First-principles data

CsRb2TlCl4 in I4/mmm
functional: DFT (r2SCAN)
remark: doubtful: the cell and its end members may not have kept one structure
enthalpy of mixing ΔH_mix from the I4/mmm end members Rb3TlCl4 and Cs3TlCl4: 5.177 meV per atom